Simulation summary

Task: estimate the r²SCAN+D3(BJ)-ATM result for tetragonal TiSiO4 in No. 113.
Answer: bulk modulus K 270 GPa

Task: estimate the GFN1-xTB (tight binding) result for orthorhombic ordered CuCl0.6Br0.4 in No. 71.
Answer: bulk modulus K 77 GPa

Task: estimate the PET-MAD-S 1.6 (machine-learned potential) result for trigonal Zn6SSe5 in No. 156.
Answer: bulk modulus K 63 GPa

Q: What does MACE-MPA-0 (machine-learned potential) give for tetragonal Au8O3S in No. 111?
A: The bulk modulus K is 75 GPa.